Compound, Space group, Functional, Remark, Energy of formation [eV per atom]
orthorhombic In2ScN3, Immm, GGA-PBEsol, -, -0.56
NaScW2O8, I-4, HSE, -, -2.45
orthorhombic Zr3SiSe, Cmcm, MACE-MPA-0 (machine-learned potential), -, -0.87
orthorhombic HfSSe, Pnma, r2SCAN-L, doubtful: it includes the strain energy of another functional's geometry, -1.51
monoclinic Hf2PbSrS2O4, Cm, GGA-PBEsol, -, -2.46
hexagonal PbSTe, P6_3mc, SCAN+rVV10, -, -0.02
rhombohedral TlSrBaRbI6, R3, HSE, -, -1.72
cubic RuCrTa2, Fm-3m, r²SCAN, -, -0.27
monoclinic Mg5CaSe6, C2/m, SevenNet-l3i5+D3(BJ) (machine-learned potential), -, -1.40
tetragonal HfSiSe (hafnium silicon selenide), P4/nmm, GGA-PBEsol, -, -1.09
trigonal Sn2ZrS2Se4, P3m1, r2SCAN+D3(BJ), -, -0.89
orthorhombic Hg2AgBSe3S, Pmn2_1, PET-MAD-S 1.6 (machine-learned potential), -, -0.23
Ti3Mo3N4, P4mm, GGA-PBEsol, -, -1.17
tetragonal InMgCa, P4/nmm, HSE, -, -0.36
GaAl2BAs4, R3m, GGA-PBEsol, -, -0.15
SnGe4Si, Imm2, r²SCAN, -, 0.07